First-principles data

Task: estimate the r2SCAN+D3(BJ)-ATM result for the rhombohedral Ag₅Al₃ (11-20) surface [R3m, #160] (4.4 Å thick film).
Answer: calculated band gap 0.00 eV

Task: estimate the HSEsol result for a (11-20)-oriented film of ScInS₂ (around 7 Å in thickness, indices relative to the ordered structure's axes, outermost S exchanged for O).
Answer: calculated band gap 1.85 eV